Computed values

Task: estimate the DFT (r2SCAN) result for Nb7 Ta4 (P$\bar{1}$, triclinic) (at 9 GPa).
Answer: atomic volume 17.3 Å3/atom

Task: estimate the CAM-B3LYP result for Li2CdSi (F-43m).
Answer: atomic volume 15.8 Å3/atom